Crystal  Space group  Method  Computed energy gap [eV]  expt.
Ag2PbGeS4  C2/m  LDA  0.00  Ag2PbGeS4 (orthorhombic, Ama2): band gap 1.68 eV
Sn4CdSTe4  R3m  PBE  0.16  -